formula, space group, system, theory, remark, result
zircon-type ZrSiO₄, -, "F(O)-La(Zr) complex, charge +1, spin 1/2, about C1 symmetry, nucleus: F with 1 Si at 1.65 Å, 1 La at 2.41 Å and 1 Zr at 2.48 Å, part of the defect, 5.44 Å from the atom with the most spin", r2SCAN on HSE06 geometries, the defect's images may have set the spin's place, local spin population from Voronoi analysis 0.000 electrons
a 4-atom Sb cluster on bare NiAl(110), -, "lowest form found, unreacted with the surface", RPBE, the same calculation in r2SCAN+rVV10 missed its lab check, binding energy per atom relative to isolated adatoms (positive = bound) 0.12 eV; E_(N−1) + E_1 − E_N (adsorbed clusters and isolated adatom) 0.25 eV; E_b/n relative to isolated gas-phase atoms (positive = bound) 3.10 eV; binding energy relative to separate adsorbed clusters of 2 and 2 atoms (positive if bound) 0.30 eV
"Si(100)-(2×1), with one H on each dimer atom", -, "band of the Ir-Si stretch of Si bonded to Ir and three Si (mixed with the motion of the slab's own bonds; one mode per cell) at the reacting site after the step Si-H* + Ir(acac)3 → Si-Ir(acac)2* + Hacac, 1.2 nm² cell", PBEsol, the product may have lower forms, d_avg of the bonds involved in the stretching mode 2.314 angstrom
amorphous 2:1:3 indium-gallium-zinc oxide, -, "In atom (bonded to 6 O at 2.12 to 2.30 Å) (the lower in coupling of 2 such), undefected host, quenched structure no. 3", r2SCAN, "such values missed their lab check, which had only other elements; a learned potential made the glass", nuclear quadrupole interaction constant C_Q(¹¹⁵In) 168 MHz; EFG asymmetry parameter η 0.50
elementary step BH₃(ad) → BH₂(ad) + H(ad) on acac-modified Mo(321) (ligand density 1.8 nm⁻²), -, "1.67 nm² cell, acac: acetylacetonate", harmonic transition-state theory on rev-vdW-DF2, this method missed its lab check on clean surfaces' barriers; the layer has a lower arrangement that the search missed; any barrier to entering the layer is left out, "log10 of the probability of reaction per impinging gas molecule at 300 °C, provided the layer does not block it 0.0"
Cl-covered Ge(110), -, "neutral Se atom on Ge's site, surface cell area 1.36 nm²", HSE06-D3(BJ)//r2SCAN+rVV10, r2SCAN+rVV10 missed its lab check; includes the strain of a crowded layer; its electronic state is in doubt, "segregation energy from the sixth atomic layer to the top atomic layer, with that site's Cl released to the gas as ½ Cl₂ (negative if favourable) -0.13 eV"
amorphous In-Ga oxide (In:Ga = 2:1), -, "Ga atom (with a share of the trapped electrons; neighbours O at 1.93, 1.94, 2.02 and 2.04 Å; nearest metal In at 2.80 Å; 3.29 Å from the defect) at interstitial H (charge -1; as a hydroxyl; nearest metals Ga at 2.5 Å, In at 2.7 Å, In at 2.8 Å, In at 3.0 Å and In at 3.1 Å)", HSE06 on r2SCAN geometries, "such values missed their lab check; a learned potential made the glass; it may ionize in a larger cell; metals trap two of the electrons, and in HSE06 such forms are almost never as stable as charge +1; includes a lasting rearrangement of the glass; the sign means little, as η is near 1", ⁷¹Ga quadrupolar coupling constant C_Q -10.1 MHz; EFG asymmetry parameter η 0.78
CH2CHCHCH2 adsorbed on Ir(100), -, -, RPBE//rev-vdW-DF2, the same calculation in rev-vdW-DF2 missed its lab check on binding energies, "ΔG_ads (harmonic approximation, 200 °C, 10 Pa) -0.33 eV; ΔG_ads (harmonic approximation, 300 °C, 10 Pa) -0.04 eV; ΔG_ads (harmonic approximation, 400 °C, 10 Pa) 0.24 eV"
amorphous InGaZnO4 of low density (4.75 g/cm³), -, "O atom (neighbours Ga at 1.84 Å (which has 3 O), Ga at 1.88 Å (4 O), Zn at 2.17 Å (5 O); 2.23 Å from the defect) at an O vacancy with one H 3.6 Å away (charge 0; as H on metal; the missing O was bonded to 1 In, 2 Ga and 1 Zn; the metals nearest to the vacant site are Ga at 1.8 Å, Zn at 2.7 Å, Ga at 3.0 Å, Ga at 3.4 Å and Ga at 3.7 Å)", HSE06 on r2SCAN geometries, a learned potential made the glass; this form is never the stable one in HSE06, s-orbital spin population in the atom's PAW sphere 0.011 electrons; p component of the local spin magnetization in the PAW sphere 0.082 electrons
oxidative attack of H₂O₂ on the Ga–P bond of the Ga(OH)₂(H₂O)–PH₂ cluster model of GaP in water, -, multistep oxidation in 1 M etchant with 3 extra explicit solvent waters, DLPNO-CCSD(T)/CBS//B3LYP-D4 plus ωB97M-V/SMD solvation, this method missed its lab check; includes the metal's uptake of water; the metal may hold too few waters, "Gibbs free energy of the first transition state (Ga-O bond formation and 2 H transfers) relative to the separated reactants at 25 °C 58.9 kJ/mol; ΔG(INT1) at 25 °C relative to separated reactants (scissile bond intact, incoming non-water ligand coordinated to the metal) 9.3 kJ/mol; Gibbs free energy of the second transition state (H transfer) relative to the separated reactants at 25 °C 79.9 kJ/mol; Gibbs free energy of the second intermediate (bond intact, new non-water ligand on the metal) relative to the separated reactants at 25 °C 31.8 kJ/mol; free-energy level of the third transition state relative to the separated reactants, P-O bond making with Ga-P and O-O scission and H transfer, 25 °C 83.9 kJ/mol"
"ε-TaN(101̄1), N termination, with H in a subsurface interstitial site", -, "1.2 H atoms/nm², lowest-energy site 2.15–4.3 Å below the surface", BEEF-vdW on rescaled rev-vdW-DF2 geometries, the same calculation in rev-vdW-DF2 missed its lab check on pure metals, reaction energy ΔE for 1/2 H₂(g) → absorbed H (ΔE < 0 exothermic) 0.72 eV; energy referenced to hydrogen adsorbed on the surface 1.55 eV
second transition state in the aqueous cleavage of the Sn-O bond of Sn(CH3)2(OH)-OSn(OH)2CH3 (a cluster model of a tin-oxo resist) by HF, -, "3 further explicit waters, etchant at 1 mol/L, a path on which the metal first binds the new group; at this point: 2 H transfers", B3LYP-D4/C-PCM, -, interatomic distance r(Sn-O) for the bond to the departing group 2.062 angstrom; imaginary frequency (absolute value) 1275 cm-1
amorphous oxide of In and Ga in the atomic ratio 1:5, -, "O atom (neighbours Ga at 1.85 Å (which has 4 O), Ga at 1.89 Å (4 O), In at 2.13 Å (5 O); 2.38 Å from the defect) at an O vacancy (charge +2; the missing O was bonded to 1 In and 2 Ga; nearest metals Ga at 1.9 Å, In at 2.2 Å, Ga at 2.3 Å, Ga at 3.2 Å and Ga at 3.3 Å)", LAK with a full core hole on r2SCAN geometries, such values missed their lab check; a learned potential made the glass, change in oxygen K-edge X-ray absorption onset energy from that of the same atom without the defect 0.04 eV; shift in the center of gravity of the O K-edge absorption relative to the same atom without the defect -0.47 eV
In diffusion along the Σ11 (113)[1-10] symmetric tilt grain boundary in fcc Cu, -, -, PBEsol, the same calculation in r2SCAN missed its lab check, "E_a along [11̄0], with any defect formation energy included 1.43 eV; E_a along [332̄], with any defect formation energy included 1.80 eV; change in diffusion activation energy from bulk to boundary (direction of lowest activation energy) -0.36 eV; activation energy in the easiest direction minus the bulk value, plus the segregation energy -0.75 eV"
Ti diffusion along the coincidence interface of Cu(111) with β-Si3N4(0001), -, "matched at 9:1 surface cells, rotated by 0°, Si3N4 strained by -0.3% and -0.3%", PBEsol, the same calculation in r2SCAN missed its lab check; an idealized interface, activation energy for migration of the Ti–vacancy pair on Cu sites along [1̄01] 1.51 eV; activation energy for migration of the Ti–vacancy pair on Cu sites along [12̄1] 1.51 eV
Cu₂O(111) (initially clean) + 9.7 HBr(ads) per nm², -, surface unit cell of 1.24 nm², r2SCAN+rVV10, "a rebuilt layer, which a real surface needn't reach", highest occupied state of the slab's upper half relative to the vacuum level -5.37 eV; E_LUMO − E_vac for the upper half of the slab -3.94 eV
zirconium at the coincidence-lattice interface of rhodium (111) with the (0001) face of β-phase Si₃N₄, -, "substitutional solute on the Rh sublattice at 0.3 Å from the interfacial plane, 1.56 nm² per solute, 25:3 supercell matching, rotation 30°, in-plane strain in Si₃N₄ of 2% and 2%", r2SCAN, "not checked against measurements; an idealized interface, with no sites tried inside the Si3N4", energy of the segregated solute minus that of the solute on a substitutional site in bulk Rh -0.79 eV
Co(CH₃N(CH₃)CH₂CHN(CH₃)CH₃)Cl₂/CoSi₂(110) (Co/Si-terminated), -, -, r2SCAN+rVV10//rev-vdW-DF2, "the same calculation in rev-vdW-DF2 missed its lab check; some starts fell apart, so it may be short-lived", "formation energy E_f with respect to solid cobalt and gaseous CH₄, NH₃, HCl and H₂ 3.40 eV"
gas-phase oxidative addition Rh(hfac)(CO)₂ + CH₄ → RhH(hfac)(CH₃)(CO)₂, -, hfac: hexafluoroacetylacetonate, ωB97M-V//ωB97X-D3(BJ), this method missed its lab check on activation energies, ΔH‡(298 K) relative to separated reactants on the singlet surface 154.6 kJ/mol
Co monomer on Ta(110) with a quarter of the first-layer atoms replaced by Au, -, -, transition-state theory on PBEsol with r2SCAN+rVV10's prefactor, "not checked against measurements; the added element's arrangement is assumed; the prefactor is assumed, and may be tenfold off", "atomic exchange rate per path, adatom with surface atom, at 25 °C 0.038 s⁻¹; atomic exchange rate per path, adatom with surface atom, at 100 °C 25 s⁻¹; atomic exchange rate per path, adatom with surface atom, at 250 °C 40000 s⁻¹; atomic exchange rate per path, adatom with surface atom, at 400 °C 2.4e+06 s⁻¹"
gaseous GeH3Me, -, name: methylgermane, binary-encounter-Bethe (BEB) theory on G0W0 levels//ωB97X-D3(BJ), this method missed its lab check, total electron-impact ionization cross section at the peak 8.04 Å²
germanium-I, -, "Sn(Ge)-Hᵢ complex, at the measured lattice, charge 0, spin 1/2, about C3v symmetry, nucleus: Ge with 4 Ge at 2.44 to 2.45 Å and 1 H at 2.77 Å, 3.97 Å from the atom with the most spin, mean of 3 alike", HSE06, this charge is never the stable one; sensitive to the k-mesh; the isotropic part lacks core polarization, isotropic hyperfine coupling A_iso of the ⁷³Ge nucleus -24.3 MHz; ⁷³Ge anisotropic hf coupling A_aniso (A∥ = A_iso + 2A_aniso) -2.54 MHz
Al(dmap) adsorbed on Al-terminated Ni2Al3(10-11), -, dmap: 1-dimethylamino-2-propoxide, optB88-vdW//rev-vdW-DF2, the same calculation in rev-vdW-DF2 missed its lab check, "formation energy E_f with respect to solid aluminum and gaseous CH₄, H₂O, NH₃ and H₂ 1.90 eV"
amorphous indium silicon zinc oxide (In:Si:Zn = 3:1:2 in atomic ratio) with interstitial hydrogen, -, -, HSE06, "a learned potential made the glass; not checked against measurements; the RPA puts such levels lower in energy; some of its traps are shallow in r2SCAN, and may ionise in a larger cell", "σ[ε(+1/-1)] over samples, each charge at its lowest-energy site 0.17 eV"
c-boron monophosphide, -, Au(B) center, HSE06, a charge may not be stable, q_max (stable charge states) 2 e
amorphous oxide of Ga and Zn in the atomic ratio 1:1, -, "O atom (bonded to 2 Ga and 1 Zn; 2.93 Å from the defect) at an O vacancy holding one H (charge +1; as H on metal; the missing O was bonded to 1 Ga and 3 Zn; nearest metals Zn at 1.7 Å, Zn at 2.0 Å, Ga at 2.1 Å, Zn at 2.9 Å and Ga at 3.4 Å)", r2SCAN, such values missed their lab check; a learned potential made the glass, nuclear quadrupole coupling constant C_Q of ¹⁷O 5.88 MHz; EFG asymmetry parameter η 0.21
beta-Si3N4, P63/m, "Al on Si's site next to Si on N's site, on the N site with 3 Si neighbours at a mean 1.73 Å, net spin 0 μB at charge +2 and 1 μB at charge +1", HISS, it has rearranged away from the named sites; one charge is never the lowest (negative U), configuration coordinate displacement ΔQ for the +2/+1 transition 4.57 amu^½ Å; maximum atomic displacement between charge states +2 and +1 0.56 angstrom
a free-standing (11-20) film of 8 cation layers cut from hexagonal (P-3m1) La2O3, -, "indexed on a 3.9 × 3.9 × 6.1 Å cell, with 2 H2O taken up on each face per 41 Å² cell", r2SCAN+rVV10, not checked against measurements, tensile (+) or compressive (−) surface stress along the cell's 6.08 Å axis 0.05 N/m; surface stress component perpendicular to the 6.08 Å axis (positive in tension) 1.84 N/m; absolute value of the shear surface stress τ_xy with x parallel to the 6.08 Å lattice vector 0.02 N/m
amorphous oxide of In and Ga in the atomic ratio 3:1, -, "O atom (bonded to 2 In and 2 Ga; 3.68 Å from the defect) at an O vacancy holding two H (charge +2; as one H on metal and a hydroxyl; the missing O was bonded to 2 In and 2 Ga; nearest metals Ga at 1.8 Å, In at 2.4 Å, Ga at 2.4 Å, In at 2.4 Å and Ga at 3.4 Å)", r2SCAN, such values missed their lab check; a learned potential made the glass, nuclear quadrupole coupling constant C_Q of ¹⁷O 3.33 MHz; EFG asymmetry parameter η 0.19
amorphous 1:1:2 indium-gallium-zinc oxide, -, "O atom (neighbours Zn at 1.98 Å (which has 4 O), Zn at 2.00 Å (4 O), In at 2.15 Å (5 O), In at 2.25 Å (6 O); 2.56 Å from the defect) at an O vacancy (charge 0; the missing O was bonded to 1 In and 2 Zn; nearest metals Zn at 1.6 Å, Zn at 1.6 Å, In at 2.1 Å, Zn at 2.8 Å and In at 3.0 Å)", LAK ΔSCF on r2SCAN geometries, not checked against measurements; a learned potential made the glass, O 1s binding energy relative to the average for oxygen in the defect-free film -0.65 eV
H at an interstitial site in amorphous In-Sn oxide (In:Sn = 9:1 at. ratio), -, "simulation cell of 153 atoms, sample ID 6, Fermi level at the conduction band bottom, energies vs. ½H₂", DD-PBE0, a learned potential made the glass; not checked against measurements, "lowest defect formation energy over all sites, charge state +1 -1.61 eV; formation energy of the charge -1 defect at its most stable site, with only hydrides counted in the -1 state 0.98 eV"
m-zirconium(IV) oxide, -, "Mg(Zr)-Ta(Zr) complex, charge -2, spin 1/2, about C1 symmetry, nucleus: Zr with 7 O at 2.07 to 2.26 Å, 3.47 Å from the atom with the most spin", r2SCAN on HSE06 geometries, -, local spin population from Voronoi analysis 0.022 electrons